Calculated properties

compound & space group & functional & computed direct band gap [eV] \\
\hline
C$_{10}$H$_{14}$O$_4$Pt & P$\bar{1}$, triclinic & HSE06 & 3.658 \\